Calculated properties

1. gaseous AgCl(CNMe), name: chloro(methyl isocyanide)silver: G0W0@ωB97X-D3(BJ)//ωB97X-D3(BJ) (remark: not checked against measurements) binding energy of occupied level 1 (counted from the highest, with levels of like energy grouped) 9.2 eV, binding energy of occupied level 2 (counted from the highest, with levels of like energy grouped) 9.6 eV, binding energy of occupied level 3 (counted from the highest, with levels of like energy grouped) 11.5 eV, binding energy of occupied level 4 (counted from the highest, with levels of like energy grouped) 12.1 eV, binding energy of occupied level 5 (counted from the highest, with levels of like energy grouped) 12.3 eV, binding energy of occupied level 6 (counted from the highest, with levels of like energy grouped) 14.4 eV
2. gaseous WOCl4(NCMe), name: (acetonitrile)tetrachlorooxotungsten: G0W0@ωB97X-D3(BJ)//ωB97X-D3(BJ) (remark: not checked against measurements) binding energy of occupied level 1 (counted from the highest, with levels of like energy grouped) 10.4 eV, binding energy of occupied level 2 (counted from the highest, with levels of like energy grouped) 11.1 eV, binding energy of occupied level 3 (counted from the highest, with levels of like energy grouped) 11.3 eV, binding energy of occupied level 4 (counted from the highest, with levels of like energy grouped) 11.7 eV, binding energy of occupied level 5 (counted from the highest, with levels of like energy grouped) 12.6 eV, binding energy of occupied level 6 (counted from the highest, with levels of like energy grouped) 13.4 eV
3. gaseous Mg(EtCp), name: (ethylcyclopentadienyl)magnesium: G0W0@ωB97X-D3(BJ)//ωB97X-D3(BJ) (remark: not checked against measurements) binding energy of occupied level 1 (counted from the highest, with levels of like energy grouped) 6.8 eV, binding energy of occupied level 2 (counted from the highest, with levels of like energy grouped) 8.4 eV, binding energy of occupied level 3 (counted from the highest, with levels of like energy grouped) 8.6 eV, binding energy of occupied level 4 (counted from the highest, with levels of like energy grouped) 12.0 eV, binding energy of occupied level 5 (counted from the highest, with levels of like energy grouped) 12.2 eV, binding energy of occupied level 6 (counted from the highest, with levels of like energy grouped) 12.8 eV
4. gaseous TiCpMe, name: (cyclopentadienyl)(methyl)titanium: G0W0@ωB97X-D3(BJ)//ωB97X-D3(BJ) (remark: not checked against measurements) binding energy of occupied level 1 (counted from the highest, with levels of like energy grouped) 6.4 eV, binding energy of occupied level 2 (counted from the highest, with levels of like energy grouped) 7.4 eV, binding energy of occupied level 3 (counted from the highest, with levels of like energy grouped) 8.7 eV, binding energy of occupied level 4 (counted from the highest, with levels of like energy grouped) 8.9 eV, binding energy of occupied level 5 (counted from the highest, with levels of like energy grouped) 9.2 eV, binding energy of occupied level 6 (counted from the highest, with levels of like energy grouped) 12.7 eV
5. gaseous SiH(OH), name: hydrido(hydroxo)silicon: G0W0@ωB97X-D3(BJ)//ωB97X-D3(BJ) binding energy of occupied level 1 (counted from the highest, with levels of like energy grouped) 9.2 eV, binding energy of occupied level 2 (counted from the highest, with levels of like energy grouped) 13.2 eV, binding energy of occupied level 3 (counted from the highest, with levels of like energy grouped) 13.8 eV, binding energy of occupied level 4 (counted from the highest, with levels of like energy grouped) 15.1 eV, binding energy of occupied level 5 (counted from the highest, with levels of like energy grouped) 19.0 eV
6. gaseous FeOBr2, name: dibromooxoiron: G0W0@ωB97X-D3(BJ)//ωB97X-D3(BJ) (remark: not checked against measurements) binding energy of occupied level 1 (counted from the highest, with levels of like energy grouped) 10.7 eV, binding energy of occupied level 2 (counted from the highest, with levels of like energy grouped) 10.8 eV, binding energy of occupied level 3 (counted from the highest, with levels of like energy grouped) 11.0 eV, binding energy of occupied level 4 (counted from the highest, with levels of like energy grouped) 11.1 eV, binding energy of occupied level 5 (counted from the highest, with levels of like energy grouped) 11.3 eV, binding energy of occupied level 6 (counted from the highest, with levels of like energy grouped) 11.4 eV
7. gaseous MgH2, name: magnesium dihydride: G0W0@ωB97X-D3(BJ)//ωB97X-D3(BJ) binding energy of occupied level 1 (counted from the highest, with levels of like energy grouped) 9.9 eV
8. gaseous Zn(acac)2, name: bis(acetylacetonato)zinc: G0W0@ωB97X-D3(BJ)//ωB97X-D3(BJ) binding energy of occupied level 1 (counted from the highest, with levels of like energy grouped) 8.6 eV
9. gaseous NCl3, name: nitrogen trichloride: G0W0@ωB97X-D3(BJ)//ωB97X-D3(BJ) binding energy of occupied level 1 (counted from the highest, with levels of like energy grouped) 10.6 eV, binding energy of occupied level 2 (counted from the highest, with levels of like energy grouped) 11.8 eV, binding energy of occupied level 3 (counted from the highest, with levels of like energy grouped) 12.3 eV, binding energy of occupied level 4 (counted from the highest, with levels of like energy grouped) 13.3 eV, binding energy of occupied level 5 (counted from the highest, with levels of like energy grouped) 15.8 eV, binding energy of occupied level 6 (counted from the highest, with levels of like energy grouped) 17.1 eV
10. gaseous GeH2(iPr), name: dihydrido(isopropyl)germanium: G0W0@ωB97X-D3(BJ)//ωB97X-D3(BJ) (remark: not checked against measurements) binding energy of occupied level 1 (counted from the highest, with levels of like energy grouped) 8.1 eV, binding energy of occupied level 2 (counted from the highest, with levels of like energy grouped) 10.3 eV, binding energy of occupied level 3 (counted from the highest, with levels of like energy grouped) 10.6 eV, binding energy of occupied level 4 (counted from the highest, with levels of like energy grouped) 11.7 eV, binding energy of occupied level 5 (counted from the highest, with levels of like energy grouped) 12.0 eV, binding energy of occupied level 6 (counted from the highest, with levels of like energy grouped) 12.5 eV
11. gaseous SiH(NMe2)3, name: tris(dimethylamino)silane (3DMAS): G0W0@ωB97X-D3(BJ)//ωB97X-D3(BJ) binding energy of occupied level 1 (counted from the highest, with levels of like energy grouped) 8.0 eV, binding energy of occupied level 2 (counted from the highest, with levels of like energy grouped) 8.5 eV, binding energy of occupied level 3 (counted from the highest, with levels of like energy grouped) 9.1 eV, binding energy of occupied level 4 (counted from the highest, with levels of like energy grouped) 11.9 eV, binding energy of occupied level 5 (counted from the highest, with levels of like energy grouped) 12.2 eV, binding energy of occupied level 6 (counted from the highest, with levels of like energy grouped) 12.9 eV
12. gaseous Sn(O)Me, name: methyloxotin: G0W0@ωB97X-D3(BJ)//ωB97X-D3(BJ) (remark: not checked against measurements) binding energy of occupied level 1 (counted from the highest, with levels of like energy grouped) 9.1 eV, binding energy of occupied level 2 (counted from the highest, with levels of like energy grouped) 10.5 eV, binding energy of occupied level 3 (counted from the highest, with levels of like energy grouped) 10.8 eV, binding energy of occupied level 4 (counted from the highest, with levels of like energy grouped) 11.3 eV, binding energy of occupied level 5 (counted from the highest, with levels of like energy grouped) 11.4 eV, binding energy of occupied level 6 (counted from the highest, with levels of like energy grouped) 12.8 eV
13. gaseous SeMe(OSiMe3), name: methyl(trimethylsiloxo)selenium: G0W0@ωB97X-D3(BJ)//ωB97X-D3(BJ) binding energy of occupied level 1 (counted from the highest, with levels of like energy grouped) 8.4 eV, binding energy of occupied level 2 (counted from the highest, with levels of like energy grouped) 10.2 eV, binding energy of occupied level 3 (counted from the highest, with levels of like energy grouped) 10.8 eV, binding energy of occupied level 4 (counted from the highest, with levels of like energy grouped) 11.3 eV, binding energy of occupied level 5 (counted from the highest, with levels of like energy grouped) 12.7 eV, binding energy of occupied level 6 (counted from the highest, with levels of like energy grouped) 12.9 eV
14. gaseous GeClI2, name: chlorodiiodogermyl radical: G0W0@ωB97X-D3(BJ)//ωB97X-D3(BJ) (remark: not checked against measurements) binding energy of occupied level 1 (counted from the highest, with levels of like energy grouped) 8.9 eV, binding energy of occupied level 2 (counted from the highest, with levels of like energy grouped) 10.0 eV, binding energy of occupied level 3 (counted from the highest, with levels of like energy grouped) 10.3 eV, binding energy of occupied level 4 (counted from the highest, with levels of like energy grouped) 10.6 eV, binding energy of occupied level 5 (counted from the highest, with levels of like energy grouped) 11.0 eV, binding energy of occupied level 6 (counted from the highest, with levels of like energy grouped) 11.2 eV
15. gaseous TeH(SMe), name: hydrido(methanethiolato)tellurium: G0W0@ωB97X-D3(BJ)//ωB97X-D3(BJ) binding energy of occupied level 1 (counted from the highest, with levels of like energy grouped) 8.5 eV
16. gaseous SiF3(iPr-amd), name: (N,N'-diisopropylacetamidinato)trifluorosilane: G0W0@ωB97X-D3(BJ)//ωB97X-D3(BJ) binding energy of occupied level 1 (counted from the highest, with levels of like energy grouped) 8.9 eV, binding energy of occupied level 2 (counted from the highest, with levels of like energy grouped) 11.2 eV, binding energy of occupied level 3 (counted from the highest, with levels of like energy grouped) 12.0 eV, binding energy of occupied level 4 (counted from the highest, with levels of like energy grouped) 12.0 eV, binding energy of occupied level 5 (counted from the highest, with levels of like energy grouped) 12.7 eV, binding energy of occupied level 6 (counted from the highest, with levels of like energy grouped) 12.8 eV
17. gaseous AsH(SiH3), name: hydrido(silyl)arsenic: G0W0@ωB97X-D3(BJ)//ωB97X-D3(BJ) (remark: not checked against measurements) binding energy of occupied level 1 (counted from the highest, with levels of like energy grouped) 9.2 eV, binding energy of occupied level 2 (counted from the highest, with levels of like energy grouped) 9.9 eV, binding energy of occupied level 3 (counted from the highest, with levels of like energy grouped) 10.3 eV, binding energy of occupied level 4 (counted from the highest, with levels of like energy grouped) 11.9 eV, binding energy of occupied level 5 (counted from the highest, with levels of like energy grouped) 12.8 eV, binding energy of occupied level 6 (counted from the highest, with levels of like energy grouped) 13.1 eV